Calculated properties

Crystal & Case & Functional & Intrinsic atomic orbital partial charge on tantalum [e] & Intrinsic atomic orbital charge on the salicylate ligand [e] & IAO group charge averaged over the hydroxide ligands [e] & Intrinsic atomic orbital (IAO) charge of the aqua ligand [e] & Intrinsic atomic orbital (IAO) charge of the most positive hydrogen [e] \\
\hline
[Ta(C$_{7}$H$_{4}$O$_{3}$)(OH)$_{3}$(H$_{2}$O)]⁰(aq) & distorted octahedral, singlet, ligand bound by 1 carboxyl O and 1 phenolic O; ligand, in any protonation state: salicylate & ωB97M-V/SMD//B3LYP-D4 with no outer waters & 2.00 & -1.10 & -0.36 & 0.19 & 0.443 \\